With BLYP, we obtain for BaO2Y2 (space group I4/mmm) a B_0 of 36 GPa.
Calculations on Pt2SiGe2 (space group Cm) with DFT-r2SCAN yield a B_0 of 105 GPa.
With DFT-PBEsol, we obtain for Al6As2P3Sb (space group Pmm2) a B_0 of 75 GPa.
With DFT (LDA), we obtain for CdMgP4Si2 (space group I-4) a B_0 of 84 GPa.
With DFT-HSE06, we obtain for AuCuGe2Sr (space group I-4m2) a B_0 of 77 GPa.
Calculations on Ga2AlP2As (space group I-4m2) with DFT-PBEsol yield a B_0 of 81 GPa.
Calculations on Rh2SrZr (space group P4/mmm) with DFT-PBEsol yield a B_0 of 102 GPa.
With DFT-PBEsol, we obtain for Ag6IrSc (space group Fm-3m) a B_0 of 136 GPa.
With DFT-PBEsol, we obtain for Mg2PbS3 (space group P-3m1) a B_0 of 71 GPa.
With PET-OMAD-S (machine-learned potential), we obtain for Al2Au3 (space group I4/mmm) a B_0 of 131 GPa.
Calculations on Ga2MgSSeTe2 (space group P1) with DFT-PBEsol yield a B_0 of 34 GPa.
Calculations on AlN2Sc (space group R-3m) with PET-OMAD-S (machine-learned potential) yield a B_0 of 223 GPa.
With PET-MAD-S 1.6 (machine-learned potential), we obtain for LaPdSiSn2 (space group I4mm) a B_0 of 78 GPa.
Calculations on Ag5Ca (space group F-43m) with DFT-PBEsol yield a B_0 of 85 GPa.
With PET-OMat-S (machine-learned potential), we obtain for La4SiSeS2 (space group P2/m) a B_0 of 67 GPa.
With DFT-r2SCAN, we obtain for CaO a B_0 of 117 GPa. In experiments on it, the bulk modulus is 111 GPa (halite, static compression).